Calculated properties

1. trigonal iridium silicide (Ir2Si3) (space group P-3m1, No. 164): HSEsol B0 242 GPa
2. tetragonal yttrium zirconium carbide (Y2ZrC3) (space group I4/mmm, No. 139): HSE06 hybrid DFT B0 153 GPa
3. trigonal Cs6Te2SeS (space group P3, No. 143): HSE06 hybrid DFT E_f -1.1 eV atom⁻¹
4. monoclinic Sn2Pt2S6TeSe (space group Cm, No. 8): rVV10 electron band mass 0.73 m_e
5. tetragonal CaIr2SiSn (space group I4mm, No. 107): GGA-PBEsol mean atomic volume 19 Å3/atom
6. monoclinic Ta-Au compound TaAu5 (space group C2/m, No. 12), at a pressure of 6 GPa: r2SCAN meta-GGA lattice parameter along the a axis 12.23 Å, lattice constant b 2.852 Å, c-axis length 6.046 Å, volumetric mass density 18.96 g/cm^3, average nearest-neighbor distance 2.823 Å, minimum first-shell coordination distance d_min of Au 2.807 Å
7. cubic Ba-Sr-Zn-Ag compound BaSrZnAg (space group F-43m, No. 216): MS2 density of electronic states g(E) within roughly 0.2 eV on either side of the Fermi level 0.859 states/eV per atom, Fermi-surface average of vF 4.404 10⁵ m/s
8. trigonal silver nickel antimonide (AgNiSb2) (space group P-3m1, No. 164): AM05 E_f -0.1 eV atom⁻¹
9. tetragonal iron gallium carbide (Fe6Ga2C) (space group P4/mmm, No. 123): r2SCAN meta-GGA mean atomic volume 12 Å3/atom
10. tetragonal Mg2SiSe4 (space group I-42m, No. 121): r2SCAN meta-GGA (remark: doubtful) hole conductivity effective mass (directional harmonic mean) 0.978 m_e
11. monoclinic lead cadmium zinc selenide (PbCd2ZnSe4) (space group Pm, No. 6): SCAN (remark: doubtful: it includes the strain energy of another functional's geometry) E_f -0.6 eV atom⁻¹
12. orthorhombic barium technetium nitride (BaTcN3) (space group Cmcm, No. 63): SevenNet-l3i5 (machine-learned potential) B0 61 GPa
13. tetragonal Si2CGe (space group P-4m2, No. 115), at a pressure of 10 GPa: r2SCAN meta-GGA product of resistivity and electron mean free path in the ab plane 30.99 10⁻¹⁶ Ω m², ρλ along the c-axis 58.02 10⁻¹⁶ Ω m²
14. tetragonal yttrium titanium oxide (YTiO) (space group P4/nmm, No. 129): DFT-LDA density of electronic states g(E) within roughly 0.2 eV on either side of the Fermi level 0.957 states/eV per atom
15. cubic Cu6Si2N (space group Fm-3m, No. 225): PET-OMAD-S (machine-learned potential) B0 150 GPa
16. rhombohedral TeSe3 (space group R-3c, No. 167): r²SCAN+D4 (remark: doubtful) density of electronic states g(E) within roughly 0.2 eV on either side of the Fermi level 0.465 states/eV per atom